{"formula": "HfO4Sn(110) slab", "sg": "I41md", "case": "9.7-Å-thick slab", "xc": "GGA-PBE", "ionization energy [eV]": 7.84}
{"formula": "AgLiTa2Te6(010) slab", "sg": "C2/m", "case": "7.3-Å-thick slab", "xc": "GGA-PBE", "ionization energy [eV]": 4.52}
{"formula": "hafnium silicate(110) slab", "sg": "F-43m", "case": "11.7-Å-thick slab", "xc": "RPBE", "ionization energy [eV]": 5.41}
{"formula": "ordered Sn0.5Ge0.5O2(100) slab", "sg": "P-421m", "case": "9.2-Å-thick slab", "xc": "DFT-LDA", "ionization energy [eV]": 8.01}
{"formula": "MoO8TaV", "case": "atomically thin sheet", "xc": "r²SCAN", "remark": "doubtful", "ionization energy [eV]": 9.23}
{"formula": "rutile GeO2", "sg": "P42/mnm", "case": "(001) surface, 8.7 Å film", "xc": "HSE06@PBE", "ionization energy [eV]": 8.46}
{"formula": "ordered Ge0.5Si0.5O2(010) slab", "sg": "Pc", "case": "15.3-Å-thick slab", "xc": "PBE+D3", "ionization energy [eV]": 6.74}
{"formula": "karrooite (magnesium dititanate)", "sg": "Cmcm", "case": "(001) facet, 5.1-Å-thick slab", "xc": "DFT-LDA", "ionization energy [eV]": 6.36}